Calculations on Cu3Au-type Ni3In with DFT-r2SCAN yield a D_calc of 9.55 g/cm^3, an atomization energy per atom of 4.13 eV/atom and a Fermi-level density of states of 0.669 per eV per atom. With r2SCAN+rVV10, we obtain for tetragonal Cd5TeSe4 (I-4, no. 82) a D_calc of 5.65 g/cm^3, an E_compound − E_competing phases of 5 meV per atom and an atomization energy per atom of 2.68 eV/atom. Calculations on orthorhombic MnFeB3 (Cmcm, no. 63) with DFT-r2SCAN yield a D_calc of 6.04 g/cm^3, an E_compound − E_competing phases of 31 meV per atom, an atomization energy per atom of 5.58 eV/atom and a Fermi-level density of states of 0.25 per eV per atom. Calculations on c-Na3PSe4 with r2SCAN+rVV10 yield a D_calc of 3.63 g/cm^3, an E_compound − E_competing phases of -24 meV per atom and an atomization energy per atom of 3.12 eV/atom. Calculations on tetragonal PrCoSi (P4/nmm, no. 129) with DFT-r2SCAN yield a D_calc of 6.47 g/cm^3, an E_compound − E_competing phases of -62 meV per atom and a Fermi-level density of states of 0.31 per eV per atom. Calculations on Bi17W3O34 (P1) with r2SCAN+U+rVV10 yield a D_calc of 9.07 g/cm^3 and an E_compound − E_competing phases of 57 meV per atom. With DFT-PBEsol, we obtain for tetragonal Ta2CrB2 (P4/mbm, no. 127) a D_calc of 12.99 g/cm^3, an E_compound − E_competing phases of -49 meV per atom and a Fermi-level density of states of 0.27 per eV per atom. With r2SCAN+rVV10, we obtain for tetragonal CsLiBr2 (P4/nmm, no. 129) a D_calc of 3.85 g/cm^3, an E_compound − E_competing phases of 1 meV per atom and an atomization energy per atom of 3.24 eV/atom. With DFT-r2SCAN, we obtain for triclinic Ag2CdSiSe3S (P1, no. 1) a D_calc of 5.25 g/cm^3, an E_compound − E_competing phases of 22 meV per atom and an atomization energy per atom of 3.23 eV/atom. With r2SCAN+U, we obtain for orthorhombic Nd2NiO4 (Cmce, no. 64) a D_calc of 7.44 g/cm^3 and an E_compound − E_competing phases of 28 meV per atom. With r2SCAN+rVV10, we obtain for hexagonal RbZnBi (P63/mmc, no. 194) a D_calc of 5.67 g/cm^3, an E_compound − E_competing phases of -31 meV per atom, an atomization energy per atom of 2.05 eV/atom and a Fermi-level density of states of 0.02 per eV per atom. Calculations on orthorhombic BaMg2O3 (Immm, no. 71) with DFT-r2SCAN yield a D_calc of 4.90 g/cm^3, an E_compound − E_competing phases of 46 meV per atom and an atomization energy per atom of 5.19 eV/atom. Calculations on orthorhombic LaRh3Si2 (Imma, no. 74) with DFT-r2SCAN yield a D_calc of 8.49 g/cm^3, an E_compound − E_competing phases of -56 meV per atom, an atomization energy per atom of 6.04 eV/atom and a Fermi-level density of states of 0.16 per eV per atom. Calculations on ZnAlSbTe (R3m) with r2SCAN+rVV10 yield a D_calc of 4.94 g/cm^3 and an atomization energy per atom of 3.06 eV/atom. With r2SCAN+rVV10, we obtain for AgGaTeSe (I212121) a D_calc of 5.86 g/cm^3, an E_compound − E_competing phases of 15 meV per atom and an atomization energy per atom of 3.25 eV/atom. With DFT-r2SCAN, we obtain for rhombohedral NaYO2 (R-3m, no. 166) a D_calc of 4.34 g/cm^3, an E_compound − E_competing phases of 10 meV per atom and an atomization energy per atom of 5.76 eV/atom.